Calculations on Ag2InBS4 in I-4 with DFT (PBEsol) yield a lowest zone-center optical phonon frequency (negative if imaginary) of 27.93 cm-1.